{"formula": "amorphous HfO2 with 6.7 OH per nm², carrying the product of Mo(cht)(CO)3 → Mo(cht)(CO)2* + CO", "case": "H2 adsorbed, 1.19 nm² cell", "xc": "transition-state theory on optB88-vdW//r2SCAN+rVV10", "remark": "not checked against measurements; one patch of a glass that a learned potential made; the precursor's own reaction is doubtful; the reference surface relaxed to a lower form", "log10 of the molecular desorption rate constant in s⁻¹ at 150 °C": 12.9, "log10 of the molecular desorption rate constant in s⁻¹ at 250 °C": 13.0, "log10 of the molecular desorption rate constant in s⁻¹ at 350 °C": 13.0, "log10 of the molecular desorption rate constant in s⁻¹ at 450 °C": 13.0}